## RbLiTiF₆ [P312]
PBEsol+U results
mean atomic volume: 16.0 Å³/atom

## BeHgS2 [Cm]
r2SCAN meta-GGA results
calculated smallest valence-to-conduction band gap at the same k-point: 1.485 eV

## AgBa2ReO6 [Fm-3m]
MACE-MPA-0+D3(BJ) (machine-learned potential) results
formation energy from the elements: -2.13 eV atom⁻¹

## In₄AlGaP₂As₄ [Cm], +1.5% (001) biaxial strain, out-of-plane dimension fixed
PET-MAD-S 1.6+D3(BJ) (machine-learned potential) results
lowest q = 0 optical phonon frequency ν_opt (minus sign if imaginary): 46.68 1/cm

## GaAlAsN [P3m1]
DFT (PBEsol) results
remark: without LO-TO splitting
highest-frequency Γ mode without LO–TO splitting: 661 1/cm

## YbWO4 [Cmmm]
PBEsol+SOC results
remark: 4f levels left out
calculated smallest valence-to-conduction band gap at the same k-point: 1.161 eV

## Mg₂Zn₃Al [R3̄m], (0001) plane strained biaxially by -1.6%
PET-OMAD-S (machine-learned potential) results
remark: without LO-TO splitting
highest-frequency Γ mode without LO–TO splitting: 349 1/cm

## C₄F₁₂P₂ [P1̄], P = 1.5 GPa
HSE06+D3(BJ) results
mean atomic volume: 12.5 Å³/atom

## InScMo₂O₈ [P3̄m1], in the InAlMo₂O₈ lattice
r2SCAN meta-GGA results
static dielectric constant κ: 13.2

## hafnium disulfide (HfS₂) [Pnma]
PET-MAD-S 1.6+D3(BJ) (machine-learned potential) results
lowest q = 0 optical phonon frequency ν_opt (minus sign if imaginary): 58.35 1/cm

## ScAlN₂ [P4̄m2], (001) plane strained biaxially by +1%
DFT (PBEsol) results
E_strain: 1.236 meV/atom
mean in-plane stress σ∥ (positive = tensile): 1.660 GPa

## NaCaLaF₆ [P3], (0001) plane strained biaxially by -3%
DFT (PBEsol) results
lowest q = 0 optical phonon frequency ν_opt (minus sign if imaginary): 100.5 1/cm
average ε∞: 2.537
static refractive index n(0) averaged over directions: 1.593
optical birefringence (extraordinary minus ordinary): 0.027

## LuAuO₂ [P6₃/mmc]
HSE06 hybrid DFT results
formation energy from the elements: -2.30 eV atom⁻¹

## Pd₂AgZn [Fm3̄m], P = 16 GPa
DFT-LDA results
lowest q = 0 optical phonon frequency ν_opt (minus sign if imaginary): 183.1 1/cm

## Ag2CdGeS2TeSe [P1]
r2SCAN meta-GGA results
calculated band-gap energy: 0.48 eV

## NaLiSrBr4 [Cm]
HSE06 hybrid DFT results
calculated smallest valence-to-conduction band gap at the same k-point: 5.430 eV

## Rb₃Sc₃Te₄Se₂ [C2/m]
DFT (PBEsol) results
calculated band-gap energy: 0.85 eV

## Zn2SnSiAs4 [I-42m]
DFT-LDA results
mean atomic volume: 22.6 Å³/atom

## chromium tetraboride (CrB₄) [Immm], -1.6% strain applied along the [100] axis
MACE-MPA-0 (machine-learned potential) results
E_strain: 2.564 meV/atom
applied uniaxial stress (σ > 0 for tension): -6.874 GPa

## Sr₂AgAs [R3̄m]
r2SCAN meta-GGA results
electron band mass: 0.27 m₀

## CdHg2Zn3Te6 [Pmm2]
PET-OMat-S+D3(BJ) (machine-learned potential) results
remark: without LO-TO splitting
highest-frequency Γ mode without LO–TO splitting: 187 1/cm

## Na₂ThP₂ [P3̄m1]
r2SCAN+SOC results
remark: doubtful
hole effective mass mh* harmonically averaged over directions: 0.629 m₀

## GaSiSb [P3̄m1]
r2SCAN meta-GGA results
mean atomic volume: 25.8 Å³/atom

## InBNP [P3m1]
DFT (PBEsol) results
bulk elastic modulus: 136 GPa